First-principles data

[r2SCAN] Ga2B3N4As (R3m), +2.4% biaxial strain in the (0001) plane: density of states within about 0.2 eV of the Fermi level = 0.117 states/eV per atom